crystal; symmetry; system; functional; remark; enthalpy of formation [eV per atom]
TaNbP2; Imm2; -; revTPSS; doubtful: it includes the strain energy of another functional's geometry; -1.01
ordered Zr0.5Ti0.5Ge; #187; started as P3m1; PBE; -; -0.61
ordered Ga0.2Al0.8N; #44; -; MACE-MPA-0+D3(BJ) (machine-learned potential); -; -1.36
AuGaSeTe; P4mm; -; PET-OMat-S (machine-learned potential); -; -0.06